Computed values

HSE06 gives a V_N–H complex near the Si3N4/polar GaN interface (interface 1, GaN (0001) (Ga face)/amorphous Si3N4, d = 1.2 Å into the Si3N4) (remark: one site in one model; a metastable level; this method missed its lab check) a thermodynamic charge transition level ε(+1/0) referenced to the GaN valence band maximum of 1.82 eV. r²SCAN+rVV10//rev-vdW-DF2 gives the surface reaction HCOOH_ads → COOH_ads + H_ads on Rh(111) with 3.0 × 10¹⁴ cm⁻² of preadsorbed PF3 (1.01 nm² of surface per periodic cell) (remark: the same calculation in rev-vdW-DF2 missed its lab check on clean surfaces' barriers; any barrier to entering the layer is left out; the slab's lower magnetic state isn't used) an E_TS relative to the gas-phase reactant of -0.64 eV. RPBE//rev-vdW-DF2 gives CH3I adsorbed on the Al-terminated Ni2Al3(10-11) surface (remark: the same calculation in rev-vdW-DF2 missed its lab check on binding energies) a harmonic Gibbs free energy of adsorption at 10 Pa and 200 °C of 0.86 eV, a harmonic Gibbs free energy of adsorption at 10 Pa and 300 °C of 1.07 eV and a harmonic Gibbs free energy of adsorption at 10 Pa and 400 °C of 1.27 eV. r²SCAN predicts that an O atom (bonded to 1 In, 2 Ga and 1 Zn; 2.79 Å from the defect) at an O vacancy with one H 4.2 Å away (charge -1; as H on metal; the missing O was bonded to 2 In and 2 Ga; the metals nearest to the vacant site are In at 1.6 Å, Zn at 1.8 Å, Ga at 1.9 Å, Ga at 3.1 Å and Ga at 3.6 Å) in amorphous InGaZnO_x (In/Ga/Zn molar ratio 2/3/1) (remark: such values missed their lab check; a learned potential made the glass; it may ionize in a larger cell; metals trap two of the electrons, and in HSE06 such forms are almost never as stable as charge +1) has a ¹⁷O quadrupolar coupling constant C_Q of -3.21 MHz and an asymmetry η_Q of the quadrupole coupling tensor of 0.24. transition-state theory on r²SCAN+rVV10 with rev-vdW-DF2's prefactor predicts that an isolated Bi adatom on clean β-Mo2N(001) (remark: this method missed its lab check on barriers; the slab's magnetism may be an artefact) has a k_hop per path along the easiest direction (T = 25 °C) of 1.9e-14 s⁻¹, a k_hop per path along the easiest direction (T = 100 °C) of 3.5e-09 s⁻¹, a k_hop per path along the easiest direction (T = 250 °C) of 0.0035 s⁻¹ and a k_hop per path along the easiest direction (T = 400 °C) of 7.4 s⁻¹. r²SCAN predicts that a Zn atom (bonded to 4 O; 2.04 Å from the defect) at an O vacancy with one H 4.1 Å away (charge +1; as H on metal; the missing O was bonded to 2 Ga and 1 Zn; the metals nearest to the vacant site are Zn at 2.0 Å, Ga at 2.5 Å, Ga at 3.3 Å, In at 3.6 Å and In at 3.7 Å) in low-density amorphous InGaZnO4 (4.75 g/cm³) (remark: such values missed their lab check; a learned potential made the glass; includes a lasting rearrangement of the glass) has a zinc-67 quadrupolar coupling C_Q of -32.0 MHz and an asymmetry η_Q of the quadrupole coupling tensor of 0.79. ωB97M-V//r²SCAN+rVV10 predicts that the etch step *Ti + *OH + HCl(g) → *Ti-Cl + H2O(g) (HCl turning OH into H2O) on hydroxylated anatase-phase TiO2(001) at a terminal OH density of 4.7 nm⁻² (simulation cell with a 1.28 nm² cross-section parallel to the surface) (remark: not checked against measurements; a better way to the gas may need less) has an E_des(product) of 1.63 eV. HSE06 gives a Fe interstitial (Fe_i) in LiNbO3-type lithium tantalate (Δμ_i = 0 for all elements, relative to the elemental phases) (remark: a lower state may be missing; the guest may have taken a host atom's site; a hybrid suits this metal reservoir poorly; not checked against measurements) a defect formation energy E^f for a mid-gap Fermi level of -1.51 eV, a lowest-formation-energy charge state at midgap of 3 e, a charge-state +5 formation energy (E_F at the VB maximum) of -11.25 eV, a charge-state +3 formation energy (E_F at the VB maximum) of -9.65 eV, a charge-state +2 formation energy (E_F at the VB maximum) of -6.58 eV and a charge-state +1 formation energy (E_F at the VB maximum) of -1.61 eV.